DFT results

Cu4Ag (P4/nmm), neutral Cu vacancy by DFT (r2SCAN) → total magnetic moment change ΔM upon vacancy formation 0.00 μ_B
Fe3Ni3Pt2 (Pmmm), neutral iron vacancy defect by DFT (r2SCAN) → total magnetic moment change ΔM upon vacancy formation -3.06 μ_B
ScSbTe3 (R3m), neutral antimony vacancy defect by r²SCAN+rVV10 → total magnetic moment change ΔM upon vacancy formation 0.00 μ_B
Y3GeN (Cmcm), neutral nitrogen vacancy defect by DFT (r2SCAN) → total magnetic moment change ΔM upon vacancy formation 0.00 μ_B
HgIn2Te (R-3m), neutral mercury vacancy defect by r²SCAN+rVV10 → total magnetic moment change ΔM upon vacancy formation 0.00 μ_B
NaGeSbTe3 (P3m1), neutral tellurium vacancy defect by DFT (r2SCAN) → total magnetic moment change ΔM upon vacancy formation 0.00 μ_B
MgCd4O5 (I-4), neutral O vacancy by DFT (r2SCAN) → total magnetic moment change ΔM upon vacancy formation 0.00 μ_B
CsSmW2O8 (C2/c), neutral oxygen vacancy defect by DFT (r2SCAN) (remark: 4f moments left out) → total magnetic moment change ΔM upon vacancy formation 0.00 μ_B
CrSnSbO6 (P42nm), neutral O vacancy by r²SCAN+U → total magnetic moment change ΔM upon vacancy formation 0.00 μ_B
Ba3Ge2B6O16 (P-1), neutral oxygen vacancy defect by DFT (r2SCAN) → total magnetic moment change ΔM upon vacancy formation 0.00 μ_B
HfNbC (Pmn21), neutral carbon vacancy defect by DFT (r2SCAN) → total magnetic moment change ΔM upon vacancy formation 0.00 μ_B
MgCdZn2Te4 (I-42m), neutral zinc vacancy defect by DFT (r2SCAN) → total magnetic moment change ΔM upon vacancy formation 0.00 μ_B
Ta4AlC3 (P63/mmc), neutral C vacancy by DFT (r2SCAN) → total magnetic moment change ΔM upon vacancy formation 0.00 μ_B
Cu2MgSnTe4 (I-42m), neutral tellurium vacancy defect by r²SCAN+rVV10 → total magnetic moment change ΔM upon vacancy formation 0.00 μ_B
ScSbSe3 (Pnma), neutral Sb vacancy by r²SCAN+rVV10 → total magnetic moment change ΔM upon vacancy formation 1 μ_B
Zn2GeSe4 (I-42m), neutral zinc vacancy defect by r²SCAN+rVV10 → total magnetic moment change ΔM upon vacancy formation 1.99 μ_B
Fe6Ga (C2/m), neutral iron vacancy defect by DFT (r2SCAN) → total magnetic moment change ΔM upon vacancy formation -1.97 μ_B
La2CoGaO6 (Pmma), neutral oxygen vacancy defect by r²SCAN+rVV10 → total magnetic moment change ΔM upon vacancy formation 0.00 μ_B
TiWO4 (P2/m), neutral Ti vacancy by r²SCAN+U → total magnetic moment change ΔM upon vacancy formation 0.00 μ_B
CuCd2GaSe4 (I-42m), neutral Ga vacancy by r²SCAN+rVV10 → total magnetic moment change ΔM upon vacancy formation 1.34 μ_B
As2TeSe2 (P21/c), neutral selenium vacancy defect by DFT (r2SCAN) → total magnetic moment change ΔM upon vacancy formation 0.00 μ_B
Sc2GaTe (Cmcm), neutral tellurium vacancy defect by DFT (r2SCAN) → total magnetic moment change ΔM upon vacancy formation 0.00 μ_B
wolframite-type manganese molybdate, neutral molybdenum vacancy defect by DFT (r2SCAN) → total magnetic moment change ΔM upon vacancy formation 0.00 μ_B
YTi2N2 (Immm), neutral nitrogen vacancy defect by DFT (r2SCAN) → total magnetic moment change ΔM upon vacancy formation 0.00 μ_B